Mo in Im3̄m, cleavage fracture on (100) planes, cut between atomic planes 1.58 Å apart by r²SCAN (remark: r2SCAN probably overstates the clean faces' magnetism) → rigid decohesion energy at an opening of 1.05 Å 3.681 J m⁻², rigid decohesion energy at an opening of 1.4 Å 4.832 J m⁻², rigid decohesion energy at an opening of 1.9 Å 5.994 J m⁻², rigid decohesion energy at an opening of 2.6 Å 6.845 J m⁻², rigid decohesion energy at an opening of 3.6 Å 7.356 J m⁻², unrelaxed cleavage energy at full separation 7.613 J m⁻²
interstitial C near the interface of SiO2 on 4H-SiC(11-20), 6.4 Å into the 4H-SiC from interface 1, bonded to 1 C + 2 Si at charge +2, bonded to 1 C + 3 Si at charge -2 by HISS (remark: one site in one model; the same calculation in HSE06 missed its lab check) → spacing of the (q/q−1) and (q+1/q) charge transition levels, U_eff = ε(q/q−1) − ε(q+1/q), at q = +1 0.78 eV, spacing of the (q/q−1) and (q+1/q) charge transition levels, U_eff = ε(q/q−1) − ε(q+1/q), at q = 0 1.11 eV, spacing of the (q/q−1) and (q+1/q) charge transition levels, U_eff = ε(q/q−1) − ε(q+1/q), at q = -1 0.31 eV
polar orthorhombic (space group No. 29) ZrO₂ co-substituted with Y (6.25% of cation sites) and Ti (3.12% of cation sites) plus compensating O-site vacancies (1.56% of O sites), stress-free, one quasi-random Zr29Y2TiO63 cell, uniform polarization reversal through the tetragonal structure by GGA-PBEsol (remark: the same calculation in r2SCAN+rVV10 missed its lab check; real films switch at far lower fields) → intrinsic coercive field from the maximum slope of the switching path, forward 6.9 MV/cm, backward-switching intrinsic Ec, from the steepest gradient of the energy–polarization path 6.8 MV/cm
amorphous HfO₂ with 6.7 × 10¹⁴ F atoms/cm², reaction BuSH → SBu* + H* (by S-H scission; BuSH = butanethiol), 1.19 nm² cell by optB88-vdW//r2SCAN+rVV10 (remark: r2SCAN+rVV10 missed its lab check on barriers; one patch of a glass that a learned potential made; the slab has a lower form) → apparent activation energy relative to the separated reactants -0.51 eV
pristine am-InGaZnO₄ surface, C atom (in C10H30N5Ta; bonded to 3 H and N; one of 10 alike) of reacted Ta(NMe2)5 (split into C8H24N4Ta (on Ga and O) and C2H6N (on Ga)), coverage 0.86 per nm² by HSE06 ΔSCF on r2SCAN+rVV10 geometries (remark: its lab check passed, but had no case like this; one small patch, and a learned potential made the glass; other products may be lower) → C 1s binding energy (referenced to the vacuum level of the adsorbate-free surface, calibrated to one measured line) 291.29 eV
reaction Ru(acac)2(CO)2(g) + 18 O3(g) → Ru(s) + 12 CO2(g) + 7 H2(g) + 18 O2(g), acac: acetylacetonate by optB88-vdW//rev-vdW-DF2 (remark: this method missed its lab check, putting depositions too far uphill) → ΔE_rxn (electronic) -58.80 eV, Gibbs reaction energy at 200 °C, all gases at 1 bar each -71.35 eV, Gibbs reaction energy at 300 °C, all gases at 1 bar each -73.74 eV, Gibbs reaction energy at 400 °C, all gases at 1 bar each -76.11 eV
antipolar orthorhombic (Pbca) ZrO2 with Ge on 12.5% of the cation sites, with the dopants filling adjacent cation planes in turn, normal to the polar phase's a axis, stress-free, Zr28Ge4O64 cell by r2SCAN+rVV10 → volume per cation 33.22 Å^3
the gas-phase oxidative addition Ir(acac)(CO)2 + SiH4 → IrH(SiH3)(acac)(CO)2, acac: acetylacetonate by transition-state theory with Eckart tunneling on PW6B95-D3(BJ)//ωB97X-D3(BJ) (remark: the same calculation in ωB97M-V missed its lab check on rates; may be far slower at low pressure) → common logarithm of the high-pressure limiting rate coefficient in cm³ molecule⁻¹ s⁻¹ at 100 °C -22.3, common logarithm of the high-pressure limiting rate coefficient in cm³ molecule⁻¹ s⁻¹ at 200 °C -20.3, common logarithm of the high-pressure limiting rate coefficient in cm³ molecule⁻¹ s⁻¹ at 300 °C -19.0, common logarithm of the high-pressure limiting rate coefficient in cm³ molecule⁻¹ s⁻¹ at 400 °C -18.1